ZnSrCl<sub>4</sub> [I4<sub>1</sub>/a, #88] / DFT-r2SCAN / shear modulus 15 GPa / Young's modulus 40 GPa
CsSbF<sub>6</sub> [R-3, #148] / DFT-r2SCAN / shear modulus 7 GPa / Young's modulus 18 GPa
Be<sub>2</sub>Pd<sub>2</sub>Ru [I4/mmm, #139] / DFT-r2SCAN / shear modulus 64 GPa / Young's modulus 172 GPa
SnAl<sub>2</sub>O<sub>5</sub> [C2/c, #15] / DFT-r2SCAN / shear modulus 121 GPa / Young's modulus 306 GPa
Ti6GaPb [P-6m2] / DFT-PBE / shear modulus 26 GPa / Young's modulus 72 GPa
Na<sub>2</sub>RbBO<sub>3</sub> [Pmmn, #59] / DFT-r2SCAN / shear modulus 22 GPa / Young's modulus 59 GPa
HgO [R-3, #148] / r²SCAN+rVV10 / shear modulus 8 GPa / Young's modulus 23 GPa
Cr3C2N [R-3m] / DFT-PBE / shear modulus 247 GPa / Young's modulus 594 GPa
GaAuMn [P-62m, #189] / DFT-r2SCAN / shear modulus 45 GPa / Young's modulus 118 GPa
Pd<sub>2</sub>RhZr<sub>6</sub> [I4/mcm, #140] / DFT-r2SCAN / shear modulus 12 GPa / Young's modulus 35 GPa
VO<sub>3</sub>H<sub>2</sub> [C2/c, #15] / r²SCAN+rVV10 / shear modulus 48 GPa / Young's modulus 119 GPa
RuTcMoSc [F-43m, #216] / DFT-r2SCAN / shear modulus 102 GPa / Young's modulus 265 GPa
ScY<sub>2</sub>B<sub>4</sub>N [R-3m, #166] / DFT-PBE / shear modulus 151 GPa / Young's modulus 349 GPa
Ir<sub>4</sub>LaCa [R-3m, #166] / DFT-r2SCAN / shear modulus 60 GPa / Young's modulus 162 GPa
RbAlGe2O6 [Cmcm] / r²SCAN+rVV10 / shear modulus 40 GPa / Young's modulus 102 GPa
NiVSi [Pnma, #62] / DFT-r2SCAN / shear modulus 98.4 GPa / Young's modulus 247 GPa